At the PBEsol+DMFT level, Ni substituting for Hg in Cu2HgSnS4 in I-42m (1 in 4) shows a max. long-lived d moment (PM state) of 0.699 μB and a largest instantaneous d-shell magnetic moment of 1.036 μB. According to GGA-PBEsol, NbIr5 in P2/m has an average volume per atom of 14 Å3/atom.